First-principles data

Within r2SCAN with HSE06 band edges, AlGaN₂(0001̄) contacted by VCoSi (remark: this method failed its lab check) is found to have a Schottky barrier Φn of 1.85 eV and a Schottky barrier Φp of 2.34 eV. Within r2SCAN+rVV10 with HSE06 band edges, P6/mmm TaB2(0001) on P63/mmc CuScO2(11-22) (remark: this method failed a lab check: a barrier's change between two metals on one substrate) is found to have a Schottky barrier Φn of 1.54 eV and a Schottky barrier Φp of 2.11 eV.